| formula | symmetry | functional | result |
|---|---|---|---|
| Mn5O8 | C2/m | r2SCAN+U | energy lowering from the trial's own spin structure to the most stable one found, whether collinear or non-collinear 0.0 meV per magnetic atom; non-collinear energy gain ΔE at fixed cell and atomic positions 0.0 meV per magnetic atom; noncollinear stabilization energy relative to the most stable collinear configuration 0.0 meV per magnetic atom; noncoplanar stabilization energy relative to the most stable coplanar or collinear spin configuration 0.0 meV per magnetic atom; stabilisation of the most favourable collinear or non-collinear magnetic structure with respect to FM 1 meV per magnetic atom; magnetisation with non-collinear order allowed 0.00 T |
| orthorhombic PrVO3 | - | DFT (r2SCAN) | energy lowering from the trial's own spin structure to the most stable one found, whether collinear or non-collinear 0.0 meV per magnetic atom; non-collinear energy gain ΔE at fixed cell and atomic positions 0.0 meV per magnetic atom; noncollinear stabilization energy relative to the most stable collinear configuration 0.0 meV per magnetic atom; noncoplanar stabilization energy relative to the most stable coplanar or collinear spin configuration 0.0 meV per magnetic atom |
| Fe10O11 | No. 2 | r2SCAN+U | energy lowering from the trial's own spin structure to the most stable one found, whether collinear or non-collinear 0.0 meV per magnetic atom; non-collinear energy gain ΔE at fixed cell and atomic positions 0.0 meV per magnetic atom; noncollinear stabilization energy relative to the most stable collinear configuration 0.0 meV per magnetic atom; noncoplanar stabilization energy relative to the most stable coplanar or collinear spin configuration 0.0 meV per magnetic atom; stabilisation of the most favourable collinear or non-collinear magnetic structure with respect to FM 54 meV per magnetic atom; magnetisation with non-collinear order allowed 0.00 T |
| Fe5SiO8 | R3m | r2SCAN+U | energy lowering from the trial's own spin structure to the most stable one found, whether collinear or non-collinear 0.0 meV per magnetic atom; non-collinear energy gain ΔE at fixed cell and atomic positions 0.0 meV per magnetic atom; noncollinear stabilization energy relative to the most stable collinear configuration 0.0 meV per magnetic atom; noncoplanar stabilization energy relative to the most stable coplanar or collinear spin configuration 0.0 meV per magnetic atom; stabilisation of the most favourable collinear or non-collinear magnetic structure with respect to FM 129 meV per magnetic atom; magnetisation with non-collinear order allowed 0.96 T |
| angelellite (Fe4O3(AsO4)2) | - | r2SCAN+U | energy lowering from the trial's own spin structure to the most stable one found, whether collinear or non-collinear 0.0 meV per magnetic atom; non-collinear energy gain ΔE at fixed cell and atomic positions 0.0 meV per magnetic atom; noncollinear stabilization energy relative to the most stable collinear configuration 0.0 meV per magnetic atom; noncoplanar stabilization energy relative to the most stable coplanar or collinear spin configuration 0.0 meV per magnetic atom; stabilisation of the most favourable collinear or non-collinear magnetic structure with respect to FM 143 meV per magnetic atom; magnetisation with non-collinear order allowed 0.00 T |
| CsNa2FeO3 | No. 63 | r2SCAN+U | energy lowering from the trial's own spin structure to the most stable one found, whether collinear or non-collinear 0.0 meV per magnetic atom; non-collinear energy gain ΔE at fixed cell and atomic positions 0.0 meV per magnetic atom; noncollinear stabilization energy relative to the most stable collinear configuration 0.0 meV per magnetic atom; noncoplanar stabilization energy relative to the most stable coplanar or collinear spin configuration 0.0 meV per magnetic atom; stabilisation of the most favourable collinear or non-collinear magnetic structure with respect to FM 157 meV per magnetic atom; magnetisation with non-collinear order allowed 0.00 T |
| YCrO3 | Pnma | DFT (r2SCAN) | energy lowering from the trial's own spin structure to the most stable one found, whether collinear or non-collinear 0.0 meV per magnetic atom; non-collinear energy gain ΔE at fixed cell and atomic positions 0.0 meV per magnetic atom; noncollinear stabilization energy relative to the most stable collinear configuration 0.0 meV per magnetic atom; noncoplanar stabilization energy relative to the most stable coplanar or collinear spin configuration 0.0 meV per magnetic atom; stabilisation of the most favourable collinear or non-collinear magnetic structure with respect to FM 34 meV per magnetic atom; magnetisation with non-collinear order allowed 0.00 T |
| YMoO3 | No. 62 | r2SCAN+U | energy lowering from the trial's own spin structure to the most stable one found, whether collinear or non-collinear 0.0 meV per magnetic atom; non-collinear energy gain ΔE at fixed cell and atomic positions 0.0 meV per magnetic atom; noncollinear stabilization energy relative to the most stable collinear configuration 0.0 meV per magnetic atom; noncoplanar stabilization energy relative to the most stable coplanar or collinear spin configuration 0.0 meV per magnetic atom; stabilisation of the most favourable collinear or non-collinear magnetic structure with respect to FM 58.8 meV per magnetic atom; magnetisation with non-collinear order allowed 0.00 T |